Computed values

| formula | functional | remark | migration energy of the Mo–vacancy pair on Ru sites along [1-210] [eV] | migration energy of the Mo–vacancy pair on Ru sites along [30-3-2] [eV] |
|---|---|---|---|---|
| Mo diffusion along the (10-13)[1-210] symmetric tilt grain boundary in hcp Ru | DFT-PBEsol | the same calculation in r2SCAN missed its lab check | 1.29 | 2.91 |